* V3Mo in #63, (110) facet, t_film = 14.6 Å: HSE06 hybrid DFT computed Eg 0.0 eV
* LaGaAl3 in I4mm: HSE06 hybrid DFT computed Eg 0.0 eV
* HfZr2Rh3, thin (001)-oriented layer, ca. 15 Å thick, in the ordered crystal's own setting, outermost Rh sites occupied by Ir: HSE06 hybrid DFT computed Eg 0.0 eV
* Hf4NiGe4 in #12: DFT (PBEsol) computed Eg 0.0 eV
* ScVSb in #62: HSE06 hybrid DFT computed Eg 0.0 eV
* Zr3Pd4Sb4 in #121: HSE06 hybrid DFT computed Eg 1.0 eV
* TaNbSi2P2 in #99: r2SCAN meta-GGA computed Eg 0.0 eV
* Ti2Ni2Sn in #136, (100) facet, t_film = 6.7 Å: HSE06 hybrid DFT computed Eg 0.0 eV
* B3AlNAs3 in #38: GW (G0W0 from HSE06) computed Eg 1.0 eV
* BaSrNiH4 in #63: DFT-LDA computed Eg 0.6 eV
* HfZr3S6 in #12: r2SCAN+SOC computed Eg 0.0 eV
* Y2Cu2Se in #187: r2SCAN meta-GGA computed Eg 0.0 eV
* YTi2Co2 in I4/mmm, (100) surface, 12.3 Å film: r2SCAN+rVV10 computed Eg 0.0 eV
* TiTa in #129, (100) facet, t_film = 14.7 Å: DFT (PBEsol) computed Eg 0.0 eV
* MnFe2Ni3 in #12, (100) facet, t_film = 3.7 Å: PBEsol+DMFT computed Eg 0.0 eV
* CaV2O6 in #15, (001) facet, t_film = 8.3 Å: HISS computed Eg 5.0 eV
* In2Al2PSb3 in #8: HSEsol computed Eg 0.8 eV
* Ca4LaSe5, thin (001)-oriented layer, approximately 15 Å thick, {100} in cubic notation, with zinc replacing the outermost calcium: HSE06 hybrid DFT computed Eg 0.0 eV
* Ba2Sr2P2O in #139, (100) facet, t_film = 7.2 Å: r2SCAN+D4 computed Eg 0.0 eV
* In5Ga3Te2Se6 in Cm: HSE12s+SOC computed Eg 1.2 eV
* Ni3B in #82, (100) facet, t_film = 8.3 Å: HSE06 hybrid DFT computed Eg 0.0 eV [expt.: bulk Ni3B (Pnma): band gap = 0 eV (a metal, no gap)]
* Sc2CrH6 in #225, (111) facet, t_film = 7.5 Å: HSE06 hybrid DFT computed Eg 1.7 eV
* InGaPSb in #25: r2SCAN+rVV10 computed Eg 0.3 eV
* Sc3Zn2In in P4/mmm: HSE06 hybrid DFT computed Eg 0.0 eV
* Y5SnS4 in #87: r2SCAN-L computed Eg 0.0 eV
* Rb2KAs in P63/mmc, (0001) surface, 10.7 Å film: rMS-RPBEl computed Eg 0.4 eV
* Co3GaAl2In in #12: AM05 computed Eg 0.0 eV
* FeTa2S6 in Cm: DFT (PBEsol) computed Eg 1.2 eV
* Ba3Mg4La in P4/mmm, (110) surface, 14.6 Å film: HSEsol computed Eg 0.0 eV
* K2Ti2O5 in #12, (010) facet, t_film = 5.7 Å: HSE06 hybrid DFT computed Eg 5.1 eV
* Nb2AgF12 in #2, freestanding sheet, 1-layer: HSE06+D3(BJ) computed Eg 0.0 eV
* Ge2Bi2S5 in #164: mTASK computed Eg 1.3 eV